Q: What does PBEsol give for MgRhSb (110) [F-43m, #216] (slab thickness = 8.7 Å)?
A: The work function is 4.1 eV.

Task: estimate the HSE06 result for AuAl (001) [P4/nmm, #129] (slab thickness = 15.8 Å).
Answer: work function 4.2 eV

Q: What does PBEsol give for a (110)-cut slab of ZrTiCoPd (approximately 8 Å thick, indexed in the unit cell of the ordered structure)?
A: The work function is 3.9 eV.

Task: estimate the r2SCAN result for Mg$_4$Pd$_5$Cu (110) [P4/mmm, #123] (slab thickness = 8.9 Å).
Answer: work function 4.1 eV

Q: What does r2SCAN+D3(BJ)-ATM+SOC give for Pd$_5$Ag (010) [Cmmm, #65] (slab thickness = 5.9 Å)?
A: The work function is 5.1 eV.

Task: estimate the r2SCAN result for a (11-20)-cut slab of In$_2$CoNiSb$_2$ (thickness ≈ 9 Å, indexed as {110} in the underlying cubic cell, Au substituted for the outermost Co) (remark: doubtful).
Answer: work function 4.3 eV

Task: estimate the SCAN+rVV10 result for a 2D form of MoVS$_4$ [Cm, #8] (1 ML).
Answer: work function 6.1 eV

Task: estimate the PBEsol result for the (10-10) surface of Sc3Pt2Sn3 [P-62m] (19.3 Å film).
Answer: work function 3.9 eV

Q: What does rVV10 give for a 2D form of NbMo$_2$Se$_6$ [Cm, #8] (1 ML)?
A: The work function is 5.5 eV.

Q: What does r2SCAN give for Pt$_2$AuGa$_2$ (100) [P4/mbm, #127] (slab thickness = 7.4 Å)?
A: The work function is 5.0 eV.

Task: estimate the vdW-DF-cx result for TiIrAl$_2$ (100) [I-4m2, #119] (slab thickness = 5.8 Å).
Answer: work function 4.0 eV

Task: estimate the HSE06 result for the (110) surface of CoPt4 [I4/m] (12.9 Å film) (remark: doubtful).
Answer: work function 5.1 eV

Q: What does r2SCAN give for BaCaLa (100) [P4/nmm, #129] (slab thickness = 3.9 Å) (remark: doubtful: a label or description may not fit the structure that was computed)?
A: The work function is 2.5 eV.

Task: estimate the vdW-DF2 result for the (100) surface of Cu8P [I4/mmm] (15.1 Å film).
Answer: work function 4.5 eV

Q: What does HSEsol give for Cr$_3$Mn$_4$ (001) [I4/mmm, #139] (slab thickness = 9.7 Å)?
A: The work function is 4.3 eV.

Q: What does r2SCAN give for Ba$_2$Bi (100) [I4/mmm, #139] (slab thickness = 10.4 Å)?
A: The work function is 2.1 eV.